Calculated properties

1. V₂NiRh (No. 63), uniaxial [100] strain of +3%: r²SCAN volume 12.7 Å³/atom
2. Hg₂Mn₆S₇Se (No. 156): r²SCAN (remark: not the ground state) volume 23.7 Å³/atom